DFT results

When electrons in alpha-Be3N2 is calculated with r²SCAN with spin–orbit coupling, the maximum PF/τ at 600 K with a Seebeck coefficient of at least 100 μV/K in magnitude is 18 ×10¹⁰ W/(m K² s).

We ran r²SCAN with spin–orbit coupling on holes in Fe3Al2Si4 (Cmcm) (remark: The undoped crystal's own electrons and holes change the coefficient by 10 μV/K or more up to 10²¹ per cm³ at 300 K, up to 10²¹ at 600 K and up to 10²¹ at 900 K, and the second set's often at heavier doping and lower temperature too. Those values hang on the overlap, and on giving electrons and holes the same relaxation time) and found that its maximum S²σ/τ at 300 K is 0.0022 ×10¹⁰ W/(m K² s), its maximum S²σ/τ at 600 K is 0.087 ×10¹⁰ W/(m K² s) and its maximum S²σ/τ at 900 K is 0.62 ×10¹⁰ W/(m K² s).

We ran r²SCAN with spin–orbit coupling on holes in Hf2ZrPt4Sb4 (I-42m) (remark: The undoped crystal's own electrons and holes change the coefficient by 10 μV/K or more up to 10¹⁸ per cm³ at 900 K, and the second set's often at heavier doping and lower temperature too. Those values hang on the gap, and on giving electrons and holes the same relaxation time. HSE06 gives these bands a gap of 1.33 eV) and found that its maximum S²σ/τ at 300 K is 13 ×10¹⁰ W/(m K² s), its maximum S²σ/τ at 600 K is 33 ×10¹⁰ W/(m K² s) and its maximum S²σ/τ at 900 K is 46 ×10¹⁰ W/(m K² s).

When holes in Pt3Ge (I4/mcm) is calculated with HSE06 with spin–orbit coupling, the maximum S²σ/τ at 300 K is 27 ×10¹⁰ W/(m K² s), the maximum S²σ/τ at 600 K is 54 ×10¹⁰ W/(m K² s) and the maximum S²σ/τ at 900 K is 50 ×10¹⁰ W/(m K² s).

We ran r²SCAN with spin–orbit coupling on electrons in MgHfNi2Bi2 (I-42d) (remark: The undoped crystal's own electrons and holes change the coefficient by 10 μV/K or more up to 10¹⁸ per cm³ at 300 K, up to 10²⁰ at 600 K and up to 10²⁰ at 900 K, and the second set's often at heavier doping and lower temperature too. Those values, of which some even have their sign reversed, hang on the gap, and on giving electrons and holes the same relaxation time. HSE06 gives these bands a gap of 0.26 eV) and found that its maximum S²σ/τ at 300 K is 23 ×10¹⁰ W/(m K² s), its maximum S²σ/τ at 600 K is 55 ×10¹⁰ W/(m K² s) and its maximum S²σ/τ at 900 K is 79 ×10¹⁰ W/(m K² s).

When holes in majindeite (Mg2Mo3O8) is calculated with HSE06 with spin–orbit coupling (remark: The holes are so heavy that they may hop rather than move in bands, which the calculation assumes), the maximum S²σ/τ at 300 K is 7.9 ×10¹⁰ W/(m K² s), the maximum S²σ/τ at 600 K is 6.7 ×10¹⁰ W/(m K² s) and the maximum S²σ/τ at 900 K is 5.3 ×10¹⁰ W/(m K² s).

We ran r²SCAN with spin–orbit coupling on electrons in baryte (BaSO4) and found that its maximum PF/τ at 300 K with a Seebeck coefficient of at least 100 μV/K in magnitude is 2.9 ×10¹⁰ W/(m K² s) and its maximum PF/τ at 600 K with a Seebeck coefficient of at least 100 μV/K in magnitude is 7.5 ×10¹⁰ W/(m K² s).

We ran r²SCAN with spin–orbit coupling on electrons in BaB6 (Pm-3m) (remark: The undoped crystal's own electrons and holes change the coefficient by 10 μV/K or more up to 10¹⁹ per cm³ at 300 K, up to 10²⁰ at 600 K and up to 10²⁰ at 900 K, and the second set's often at heavier doping and lower temperature too. Those values hang on the gap, and on giving electrons and holes the same relaxation time. r2SCAN usually makes a gap too narrow. HSE06 gives these bands a gap of 0.40 eV) and found that its maximum PF/τ at 300 K with a Seebeck coefficient of at least 100 μV/K in magnitude is 6.4 ×10¹⁰ W/(m K² s), its maximum PF/τ at 600 K with a Seebeck coefficient of at least 100 μV/K in magnitude is 17 ×10¹⁰ W/(m K² s) and its maximum PF/τ at 900 K with a Seebeck coefficient of at least 100 μV/K in magnitude is 30 ×10¹⁰ W/(m K² s).